Q: What does r²SCAN ΔSCF on r²SCAN+rVV10 geometries give for an N atom (bonded to 2 C) of intact adsorbed 1,2,4-triazole on bare TiN(100) (coverage 0.86 per nm²) (remark: not checked against measurements)?
A: The initial-state part of the N 1s shift (relative to N bonded to 2 C in gaseous triazole, after adding the adsorbate-free surface's work function) is 0.44 eV.

Task: estimate the r²SCAN ΔSCF on r²SCAN+rVV10 geometries result for an N atom (in C8H25N4Ti, which has no bond to the surface; bonded to H, 2 C and Ti) of reacted Ti(NMe2)4 (turned into C8H25N4Ti (with H from the slab, with no bond to the surface)) on Ru(0001), with a full layer of H in fcc hollows (coverage 0.99 per nm²) (remark: not checked against measurements; other products may be lower).
Answer: initial-state part of the N 1s shift (relative to N bonded to 2 C and Ti in gaseous Ti(NMe2)4, after adding the adsorbate-free surface's work function) 4.21 eV